First-principles data

Within rev-vdW-DF2, subsurface interstitial F under the Si-terminated tetragonal WSi2(112) surface (the most weakly bound atom of an adsorbed layer of 9.7 F atoms/nm² (8 per cell), with the others left on the surface, most stable site up to 2.15 Å deep) (remark: a host atom moved far off its site; metastable, as a structure with a displaced host atom lies lower) is found to have a vertical offset of F above the highest atoms of the clean substrate of -1.99 angstrom, a minimum F–Si interatomic distance of 1.76 angstrom, a minimum F–W interatomic distance of 2.16 angstrom, a distance from F to its nearest F neighbor in the adlayer of 4.35 angstrom and a Bader effective charge of F of -0.92 e.